- Ba₂TaO₆B (No. 36): DFT-r2SCAN net magnetic moment μ 0.0 μ_B/atom
- InCd₂LiTe₄ (No. 121): DFT-HSE06 net magnetic moment μ 0.0 μ_B/atom
- pyrite-type NiAs₂: DFT-r2SCAN net magnetic moment μ 0.0 μ_B/atom
- Ni₃CuO₄ (No. 139): DFT-r2SCAN net magnetic moment μ 0.0 μ_B/atom
- TaUKO₆ (No. 216): DFT-r2SCAN net magnetic moment μ 0.0 μ_B/atom
- FeSr₂O₄ (No. 64): r2SCAN+U (remark: the magnetic order is undecided) net magnetic moment μ 0.6 μ_B/atom
- MnSbF₈ (No. 5): r2SCAN+U+rVV10 net magnetic moment μ 0.0 μ_B/atom
- ScY₂Ge₂ (No. 127): DFT-r2SCAN net magnetic moment μ 0.1 μ_B/atom